First-principles data

Within RPBE ΔSCF on r2SCAN+rVV10 geometries, a surface Ti atom (bonded to 5 N, and to S of the adsorbate; 0.1 Å below the adsorbate-free surface's top heavy atom) beside intact adsorbed PhSH on clean (100) surface of TiN (coverage 0.86 × 10¹⁴ cm⁻²) (remark: its lab check passed, but had no case like this; its calibration, in a metal, may not carry over) is found to have a core-level Ti 2p3/2 binding energy (from the Fermi level, calibrated to one measured line) of 454.80 eV.
A surface Ti atom (bonded to 8 Si, and to N of the adsorbate; 0.2 Å above the adsorbate-free surface's top heavy atom; one of 2 alike) beside intact adsorbed SiH2(NEt2)2 on bare C54-TiSi2(001) (coverage 0.64 per nm²) was studied in r2SCAN ΔSCF on r2SCAN+rVV10 geometries (remark: its lab check passed, but had no case like this; the thin slab distorts; the surface is metastable, as it has a lower form; partly dissociated, with a bond stretched by over 18%; its calibration, in a metal, may not carry over), where its core-level Ti 2p3/2 binding energy (from the Fermi level, calibrated to one measured line) equals 454.14 eV.